{"formula": "cubic CuPt7", "sg": "No. 225", "case": "ε_[110] = +1%, uniaxial", "lab value": "unstrained CuPt7 (kitagohaite, Ca7Ge type, Fm-3m): density = 19.958 g/cm³ (calculated from X-ray cell)", "xc": "DFT-PBEsol", "theoretical density [g/cm3]": 20.20, "⟨d_NN⟩ [Å]": 2.741, "shortest Pt–neighbor distance in the first coordination shell [Å]": 2.741, "d_max from Pt to its first coordination shell [Å]": 2.774, "average strain perpendicular to the loading direction [%]": -0.353}
{"formula": "orthorhombic Al2B2N3As", "sg": "No. 38", "xc": "DFT-PBE", "theoretical density [g/cm3]": 3.163, "⟨d_NN⟩ [Å]": 1.636, "lattice parameter a [Å]": 2.899, "b-axis lattice constant [Å]": 7.439, "cell parameter along the c axis [Å]": 9.374, "mean distance d_avg of the 2 nearest atoms from the As site [Å]": 2.196}
{"formula": "trigonal GeSe2 (germanium(IV) selenide)", "sg": "No. 164", "lab value": "GeSe2 (amorphous): density = 4.22 g/cm³", "xc": "PBE+D3(BJ)", "theoretical density [g/cm3]": 5.734, "⟨d_NN⟩ [Å]": 2.574, "lattice parameter a [Å]": 3.602, "cell parameter along the c axis [Å]": 5.942, "mean distance d_avg of the 6 nearest atoms from the Ge site [Å]": 2.574}
{"formula": "rhombohedral PbAl2ZrO6", "sg": "No. 155", "xc": "DFT-PBE", "theoretical density [g/cm3]": 6.891, "⟨d_NN⟩ [Å]": 1.992, "lattice parameter a [Å]": 5.349, "cell parameter along the c axis [Å]": 13.08, "mean distance d_avg of the 3 nearest atoms from the Pb site [Å]": 2.415}
{"formula": "fcc metallic silver", "lab value": "density = 10.49 g/cm³ (>99% pure), a = 4.085 Å", "xc": "DFT (LDA)", "theoretical density [g/cm3]": 11.17, "⟨d_NN⟩ [Å]": 2.831, "lattice parameter a [Å]": 4.003, "mean distance d_avg of the 12 nearest atoms from the Ag site [Å]": 2.831}
{"formula": "trigonal VW2MoSe8", "sg": "No. 156", "xc": "PBE+D3(BJ)", "theoretical density [g/cm3]": 8.062, "⟨d_NN⟩ [Å]": 2.519, "lattice parameter a [Å]": 3.283, "cell parameter along the c axis [Å]": 25.30, "mean distance d_avg of the 6 nearest atoms from the V site [Å]": 2.478}
{"formula": "trigonal ReHfTe4", "sg": "No. 156", "xc": "rev-vdW-DF2", "theoretical density [g/cm3]": 8.714, "⟨d_NN⟩ [Å]": 2.794, "lattice parameter a [Å]": 3.816, "cell parameter along the c axis [Å]": 13.22, "mean distance d_avg of the 6 nearest atoms from the Hf site [Å]": 2.867}
{"formula": "tetragonal InBAl2N4", "sg": "No. 111", "xc": "DFT-PBEsol", "theoretical density [g/cm3]": 4.786, "⟨d_NN⟩ [Å]": 1.770, "lattice parameter a [Å]": 4.375, "cell parameter along the c axis [Å]": 4.271, "mean distance d_avg of the 4 nearest atoms from the B site [Å]": 1.649}
{"formula": "tetragonal Hf3ZrO8", "sg": "No. 121", "xc": "DFT-PBE", "theoretical density [g/cm3]": 9.238, "⟨d_NN⟩ [Å]": 2.064, "lattice parameter a [Å]": 5.087, "cell parameter along the c axis [Å]": 10.48, "mean distance d_avg of the 4 nearest atoms from the Zr site [Å]": 2.080}
{"formula": "CoRh2O4", "sg": "Fd-3m", "case": "-1% biaxial strain in the (001) plane", "xc": "DFT-r2SCAN", "theoretical density [g/cm3]": 7.158, "⟨d_NN⟩ [Å]": 1.988, "shortest O–neighbor distance in the first coordination shell [Å]": 1.964, "d_max from O to its first coordination shell [Å]": 2.055, "ε_⊥ (normal to the (001) plane) [%]": 1.202}
{"formula": "orthorhombic Na2NiO2", "sg": "No. 71", "xc": "DFT-PBEsol", "theoretical density [g/cm3]": 3.726, "⟨d_NN⟩ [Å]": 2.051, "lattice parameter a [Å]": 2.835, "b-axis lattice constant [Å]": 4.565, "cell parameter along the c axis [Å]": 9.414, "shortest distance between nickel and a neighbouring atom [Å]": 1.876}
{"formula": "Zr2CSn MAX phase", "lab value": "density = 7.2 g/cm³ (theoretical density from lattice parameters), a = 3.358, c = 14.57 Å (211 MAX phase)", "xc": "DFT-PBE", "theoretical density [g/cm3]": 7.152, "⟨d_NN⟩ [Å]": 2.515, "lattice parameter a [Å]": 3.378, "cell parameter along the c axis [Å]": 14.72, "mean distance d_avg of the 3 nearest atoms from the Zr site [Å]": 2.315}
{"formula": "CsTiTeSe", "sg": "Pmm2", "xc": "DFT (LDA)", "theoretical density [g/cm3]": 4.289, "⟨d_NN⟩ [Å]": 2.716, "lattice parameter a [Å]": 4.147, "b-axis lattice constant [Å]": 4.426, "cell parameter along the c axis [Å]": 8.170, "mean distance d_avg of the 2 nearest atoms from the Te site [Å]": 2.635}
{"formula": "monoclinic In3Hg5O4", "sg": "No. 12", "case": "at 5 GPa", "xc": "DFT-PBE", "theoretical density [g/cm3]": 10.50, "⟨d_NN⟩ [Å]": 2.226, "mean distance d_avg of the 2 nearest atoms from the Hg site [Å]": 2.374}
{"formula": "Si4Ge3", "sg": "C2/m", "xc": "DFT-PBE", "theoretical density [g/cm3]": 3.944, "⟨d_NN⟩ [Å]": 2.506, "lattice parameter a [Å]": 13.56, "b-axis lattice constant [Å]": 3.620, "cell parameter along the c axis [Å]": 6.212, "β (conventional cell) [deg]": 114.2}
{"formula": "GeBi2Se4", "sg": "R-3m", "xc": "rev-vdW-DF2", "theoretical density [g/cm3]": 7.453, "⟨d_NN⟩ [Å]": 2.814}
{"formula": "trigonal TlGaSeTe", "sg": "No. 156", "xc": "PBE+D3(BJ)", "theoretical density [g/cm3]": 6.653, "⟨d_NN⟩ [Å]": 2.672, "lattice parameter a [Å]": 4.111, "cell parameter along the c axis [Å]": 16.40, "mean distance d_avg of the 4 nearest atoms from the Tl site [Å]": 2.817}
{"formula": "tetragonal NaCaSb", "sg": "No. 129", "xc": "DFT-PBEsol", "theoretical density [g/cm3]": 3.016, "⟨d_NN⟩ [Å]": 3.089, "lattice parameter a [Å]": 5.119, "cell parameter along the c axis [Å]": 7.766, "mean distance d_avg of the 4 nearest atoms from the Ca site [Å]": 3.108}
{"formula": "trigonal Ag2CoAl", "sg": "No. 156", "xc": "DFT-PBEsol", "theoretical density [g/cm3]": 8.593, "⟨d_NN⟩ [Å]": 2.564, "lattice parameter a [Å]": 2.802, "cell parameter along the c axis [Å]": 8.572, "mean distance d_avg of the 12 nearest atoms from the Ag site [Å]": 2.808}
{"formula": "rhombohedral YIn3N4", "sg": "No. 166", "xc": "DFT-PBEsol", "theoretical density [g/cm3]": 7.819, "⟨d_NN⟩ [Å]": 2.349, "lattice parameter a [Å]": 3.350, "cell parameter along the c axis [Å]": 32.08, "mean distance d_avg of the 6 nearest atoms from the In site [Å]": 2.348}
{"formula": "hexagonal WReTe4", "sg": "No. 187", "xc": "rev-vdW-DF2", "theoretical density [g/cm3]": 9.500, "⟨d_NN⟩ [Å]": 2.720, "lattice parameter a [Å]": 3.594, "cell parameter along the c axis [Å]": 13.76, "mean distance d_avg of the 3 nearest atoms from the Te site [Å]": 2.720}
{"formula": "tetragonal Hf2Rh", "sg": "No. 140", "xc": "DFT-r2SCAN", "theoretical density [g/cm3]": 13.17, "⟨d_NN⟩ [Å]": 2.762, "lattice parameter a [Å]": 6.401, "cell parameter along the c axis [Å]": 5.663, "mean distance d_avg of the 15 nearest atoms from the Hf site [Å]": 3.216}
{"formula": "orthorhombic SrHfO3 (strontium hafnium oxide)", "sg": "No. 38", "lab value": "SrHfO3 (perovskite): density = 7.74 g/cm³ (from unit-cell volume)", "xc": "DFT-PBEsol", "theoretical density [g/cm3]": 7.584, "⟨d_NN⟩ [Å]": 2.177, "lattice parameter a [Å]": 4.094, "b-axis lattice constant [Å]": 5.789, "cell parameter along the c axis [Å]": 5.803, "shortest distance between hafnium and a neighbouring atom [Å]": 2.032}
{"formula": "tetragonal PdNiGeSi", "sg": "No. 99", "xc": "DFT-PBEsol", "theoretical density [g/cm3]": 8.227, "⟨d_NN⟩ [Å]": 2.441, "lattice parameter a [Å]": 3.284, "cell parameter along the c axis [Å]": 4.975, "mean distance d_avg of the 6 nearest atoms from the Pd site [Å]": 2.496}